Simulation summary

When Li2(OH)F [I4mm] is calculated with r2SCAN+rVV10, the computed direct band gap is 5.65 eV.
When KNaTeO3 [P-3] is calculated with an independent-particle absorption spectrum (r2SCAN, shifted to HSE06's gap), the high-frequency dielectric constant ε∞ in the independent-particle approximation is 3.14, the Abbe number is 27.3, the spread in the absorption edge across light polarizations is 0.44 eV and the computed optical absorption edge minus bandgap is 0.13 eV.
When Sr₃SnTe₄ [I4/mmm] (gap: HSE06, wavelength: 589, thickness: 500) is calculated with r2SCAN with independent particles and HSE06's gap, at long wavelengths, the n(0) (IPA) is 3.02 and the long-wavelength birefringence in the independent-particle approximation is 0.453.
When LiHg₃ [P6₃/mmc] is calculated with anisotropic Eliashberg theory in PBEsol, the Tc (aniso. Eliashberg) is 1.7 K. Experimentally, it has a superconducting temperature of 1.7 K (DO_19).
We ran r2SCAN meta-GGA on BaLaCd2Ge2 [P-3m1] and found that its magnetic moment per atom is 0.06 μB per atom.
We ran r2SCAN+rVV10 on GeTe [Pnma] and found that its CBM effective mass is 0.24 mₑ.
We ran r2SCAN meta-GGA on CsTaO₂F₂ [P6̄2m] and found that its ρ_calc is 5.90 g/cc, its energy relative to the most stable decomposition products is -20 meV/atom and its E_coh is 5.95 eV per atom.
We ran r2SCAN meta-GGA on Mn₃As₄ [C2/m] and found that its magnetic moment per atom is 1.32 μB per atom.